Simulation summary

crystal	space group	system	functional	remark	result
Cr2NbMoN4	P3m1, #156	neutral Cr vacancy (VCr) (site 2 of 2), 32-atom simulation cell	r2SCAN+rVV10	doubtful	degree of spin polarisation around EF 1.46 %; maximum local spin moment 2.295 μ_B
L12 Co3Ta	-	Na incorporated on the Co sublattice, 1-in-24 replacement	MS-B86bl	-	degree of spin polarisation around EF -5.83 %; total spin magnetic moment of the cell 5.131 μ_B; maximum local spin moment 0.801 μ_B
MnRh2Ga	Fm-3m	(110) surface, 6.3 Å film	DFT-PBEsol	doubtful	degree of spin polarisation around EF 36.23 %
Mo2V2S7Te	P3m1, #156	neutral antisite Te on the S sublattice (Te_S) (site 6 of 7), 36-atom simulation cell	DFT-r2SCAN	-	degree of spin polarisation around EF -36.28 %; total spin magnetic moment of the cell 5.567 μ_B; maximum local spin moment 0.970 μ_B
LaNiO3	R-3c, #167	Al incorporated on the Ni sublattice (AlNi), 1/8 substitution	r2SCAN+rVV10	-	degree of spin polarisation around EF 93.48 %; total spin magnetic moment of the cell 7 μ_B; maximum local spin moment 1.198 μ_B
NpCo2	Fd-3m	neutral Co vacancy, 24-atom cell	DFT-PBEsol	-	degree of spin polarisation around EF 25.82 %
L12 MnPt3	-	-	DFT (LDA)	doubtful	degree of spin polarisation around EF 44.20 %
KLaFe2O6	P4/mmm	Zn substituting for Fe, 1 in 8	DFT-r2SCAN	doubtful	degree of spin polarisation around EF 44.38 %
Ba2SnPbOs2O12	C2, #5	-	DFT-r2SCAN	doubtful: two programs disagree under PBEsol	degree of spin polarisation around EF 70.75 %; maximum local spin moment 0.742 μ_B
(110) Mg3Sc4Rh surface	P4/mmm, #123	thickness t = 9.2 Å	r2SCAN+D3(BJ)-ATM	doubtful	degree of spin polarisation around EF 23.42 %
Co	-	(0001) film, about 15 Å thick, with Cu for the outermost Co	DFT-HSE06	doubtful	degree of spin polarisation around EF -8.14 %
BiNiF6	R-3	-	DFT (LDA)	doubtful	degree of spin polarisation around EF -42.10 %
ZrNi3S3	R-3, #148	Pd incorporated on the Ni sublattice (PdNi), 1/12 substitution	DFT-PBEsol	doubtful	degree of spin polarisation around EF -7.24 %
Sc6IrCo5	Cmmm	(010) surface, 19.7 Å film	DFT-r2SCAN	doubtful	degree of spin polarisation around EF -10.09 %
(110) Fe3PtNi2 surface	P4/mmm, #123	thickness t = 5.5 Å	HSEsol	doubtful	degree of spin polarisation around EF -47.88 %
α-Sr2VO4	I4/mmm, #139	Ta incorporated on the vanadium sublattice (Ta_V), 1/5 substitution	DFT-r2SCAN	-	degree of spin polarisation around EF 96.87 %; total spin magnetic moment of the cell 5 μ_B; maximum local spin moment 1.008 μ_B